formula  symmetry  theory  remark  ΔE_mix vs. Pm-3m BaTiO₃ and Pm-3m BaZrO₃ [meV per atom]
cubic ordered BaZr₀.₂₅Ti₀.₇₅O₃  Im-3m, no. 229  HSEsol  doubtful: it includes the strain energy of another functional's geometry  5.682